Calculated properties

Fe4AcBa3O12 (space group Im-3m, No. 229) was studied in r2SCAN+U, where its density equals 7.02 g/cm³, its energy above competing phases equals 9 meV/atom and its states at Fermi level equals 0.13 per eV per atom.